1. α-cristobalite SiO2(101) with 4.9 single silanols per nm², reaction O-La(iPrCp)2* + O3 → O-La(iPrCp)(iPrCpO3)* (oxidant's insertion; following O-H* + La(iPrCp)3 → O-La(iPrCp)2* + iPrCpH; the grafted La is bonded to two O and two OH of the surface), 1.63 nm² cell: transition-state theory on rev-vdW-DF2//r2SCAN+rVV10 (remark: not checked against measurements; a barrierless path may exist; a higher saddle may lie on the way; an electron probably moves on adsorption; one determinant describes ozone poorly; the reference surface relaxed to a lower form; the surface has already gained unpaired spins) common logarithm of the rate constant in s⁻¹ for the adsorbed reactant to cross the barrier at 100 °C 1.1, common logarithm of the rate constant in s⁻¹ for the adsorbed reactant to cross the barrier at 200 °C 3.4, common logarithm of the rate constant in s⁻¹ for the adsorbed reactant to cross the barrier at 300 °C 4.8, common logarithm of the rate constant in s⁻¹ for the adsorbed reactant to cross the barrier at 400 °C 5.9